Calculated properties

SrCaTi2O6 in Imm2 | WC (remark: doubtful: it includes the strain energy of another functional's geometry) | ΔH_mix relative to CaTiO3 (Imma) and SrTiO3 (Imma) 8.358 meV/atom
CoPdAg2In in P3m1, +1.6% biaxial strain in the (0001) plane | LDA (VWN) | magnetic moment per atom 0.4 μB/atom
Au2AgGa in I4/mmm, lattice fixed to that of Pt2AgGa | DFT-r2SCAN | frequency of the lowest Γ-point optical mode (negative values denote imaginary frequencies) 86.21 1/cm
SrCa2SSe2 in Immm | GW (G₀W₀@r2SCAN) | computed energy band gap 3.8 eV
Sn3Si5 in R3m, under 4 GPa | MS1 | mean atomic volume 24 Å3/atom
Sc2HfRh2 in P-3m1 | PBEsol+DMFT | largest long-lived d-shell local moment in the paramagnetic state 0.000 Bohr magnetons | largest instantaneous d-electron local moment 1.196 Bohr magnetons | quasiparticle mass enhancement 1.012
Ni5SbTe2 in I4/mmm | r2SCAN+rVV10 | frequency of the lowest Γ-point optical mode (negative values denote imaginary frequencies) 69.27 1/cm
HfThBr8 in I-4m2 | PET-MAD-S 1.6 (machine-learned potential) | mean atomic volume 30 Å3/atom
BaCrF6 in R-3 | DFT-PBEsol | magnetic moment per atom 0.2 μB/atom
In2S2Te in I41md | DFT-PBEsol | polycrystalline shear modulus in the Voigt-Reuss-Hill approximation 10.59 GPa | Young's modulus E in the Hill approximation 26.14 GPa | elastic tensor component C11 33.57 GPa | elastic tensor component C12 7.72 GPa | elastic tensor component C13 8.81 GPa
TiAs2O6Br2 in P-3 | HSE06+D3(BJ) (remark: doubtful: the cells may differ in a second way, such as a distortion that only some of them made, so their differences needn't come from the stated change) | computed energy band gap 3.3 eV
MgCN2 in R-3m, biaxial ε∥ = +1%, (0001) plane | evGW@r2SCAN | computed minimum vertical band gap 7.341 eV
InAl4As3Sb2 in Imm2 | DFT-HSE06 (remark: doubtful: it includes the strain energy of another functional's geometry) | ΔEf -0.4 eV/atom
SrCd2TeO6 in R-3 | DFT-r2SCAN | ΔEf -1.7 eV/atom
HfTiPd in P4/nmm | DFT-PBEsol | bulk modulus B 151 GPa
Au2Ag2In3Sn5 in Fmm2 | DFT-HSE06 | density of electronic states g(E) within roughly 0.4 eV on either side of the Fermi level 0.336 states/eV per atom | ΔH_mix relative to AuAgIn4 (P4/mmm) and AuAgSn4 (P4/mmm) -7.984 meV/atom